Calculated properties

When neutral Pt(Zn) (8-fold site) in tetragonal Mg5PtZn4 (space group P4/mmm) (40-atom supercell, elemental reference states) is calculated with rev-vdW-DF2 (remark: doubtful: it includes the strain energy of another functional's geometry), the formation energy E_f is -1.70 eV.

When neutral v(C) (site 1 of 2) in monoclinic Zr6AlC4 (space group P21/m) (44-site supercell) is calculated with r²SCAN, the mean outward relaxation of the nearest neighbours around the defect is 0.075 Å and the largest host-atom relaxation distance is 0.121 Å.

We ran PBEsol+DMFT on hexagonal Sc3RuGa2Zn3 (space group P-62m) and found that its largest persistent d-electron local moment in the paramagnet is 0.084 μB, its maximum short-time (τ = 0) d-shell moment is 1.394 μB and its quasi-particle mass in units of the bare band mass is 1.031.

When neutral Zn(i) in monoclinic Zn6SSe2Te3 (space group Cm) (24-site supercell) is calculated with HSE, the largest host-atom relaxation distance is 0.335 Å.